With r2SCAN, we obtain for InGaScP3 [P63mc] (remark: doubtful) a mean electronic relative permittivity of 9.092 and a long-wavelength refractive index (mean over directions) of 3.015.

Calculations on RbCuS [I4/mmm] (started as I4/mmm) with r²SCAN+D4 yield a mean electronic relative permittivity of 3.333, a long-wavelength refractive index (mean over directions) of 1.826 and a birefringence (extraordinary less ordinary index) of -0.219.

With r²SCAN+D3(BJ)-ATM, we obtain for Tl6WO12 [R-3, No. 148] (remark: doubtful) a mean electronic relative permittivity of 7.001 and a long-wavelength refractive index (mean over directions) of 2.646.

With SG4, we obtain for CuGa3P2S2 [P-4m2, No. 115] (remark: doubtful) a mean electronic relative permittivity of 9.916 and a long-wavelength refractive index (mean over directions) of 3.149.